HSE run on PrAlO3 (Imma, orthorhombic) (remark: 4f levels left out) finished: theoretical smallest valence-to-conduction band separation at the same k-point = 5.02 eV
r²SCAN run on KLi2NbSi4O12 (C2) finished: theoretical smallest valence-to-conduction band separation at the same k-point = 4.89 eV
HSE run on CdMn3Te4 (P-43m, cubic) finished: theoretical smallest valence-to-conduction band separation at the same k-point = 2.47 eV, theoretical band gap in the presence of spin-orbit coupling = 2.31 eV
HSE run on ZrTe2O8 (C2/c, monoclinic) finished: theoretical smallest valence-to-conduction band separation at the same k-point = 3.45 eV, theoretical band gap in the presence of spin-orbit coupling = 3.05 eV
HSEsol run on ZrTa2O7 (Cm, monoclinic) finished: theoretical smallest valence-to-conduction band separation at the same k-point = 4.64 eV, theoretical band gap in the presence of spin-orbit coupling = 4.44 eV, mass per unit volume = 6.77 g/cm³, energy relative to competing phases = 37 meV/atom
HSE run on CaHgTe2 (C2/m, monoclinic) finished: theoretical smallest valence-to-conduction band separation at the same k-point = 1.82 eV
HSE run on Y4Ag3F18 (I-43m) finished: theoretical smallest valence-to-conduction band separation at the same k-point = 2.42 eV
HSE run on rock salt CaPo finished: theoretical smallest valence-to-conduction band separation at the same k-point = 2.41 eV, theoretical band gap in the presence of spin-orbit coupling = 1.26 eV, mass per unit volume = 5.92 g/cm³, energy relative to competing phases = -453 meV/atom; vs measured: density = 6.04 g/cm³ (halite type)
r2SCAN+rVV10 run on In2Se3 (Fddd, orthorhombic) finished: theoretical smallest valence-to-conduction band separation at the same k-point = 0.83 eV; vs measured: In2Se3 (phase not stated): smallest direct gap = 1.42 eV (direct)
HSE run on Ba2BiInS5 (Cmc21) finished: theoretical smallest valence-to-conduction band separation at the same k-point = 2.76 eV, theoretical band gap in the presence of spin-orbit coupling = 2.10 eV; vs measured: optical gap = 1.55 eV (powder, 298 K, diffuse reflectance)
HSE run on LiBiO3 (R-3, rhombohedral) finished: theoretical smallest valence-to-conduction band separation at the same k-point = 2.87 eV, theoretical band gap in the presence of spin-orbit coupling = 2.71 eV; vs measured: LiBiO3 (Pccn): band gap = 1.63 eV, optical gap = 1.8 eV (diffuse reflectance)
HSEsol run on InAl3N4 (Pmn21, orthorhombic) finished: theoretical smallest valence-to-conduction band separation at the same k-point = 4.04 eV, theoretical band gap in the presence of spin-orbit coupling = 4.04 eV, mass per unit volume = 4.63 g/cm³, energy relative to competing phases = 19 meV/atom